Q: What does B3LYP-D4/C-PCM with 12 explicit outer waters give for aqueous [Sc(SO4)2(H2O)4]⁻ (pentagonal bipyramidal, singlet, ligand bound by 3 sulfuryl O; ligand, in any protonation state: sulfate)?
A: The average Sc–O bond length to the ligand's sulfuryl O atoms is 2.158 Å, the mean bond length ⟨Sc–Ow⟩ is 2.208 Å, the number of hydrogen bonds accepted from the solute by outer-shell water molecules is 5 and the number of H-bonds accepted from outer-shell waters is 11.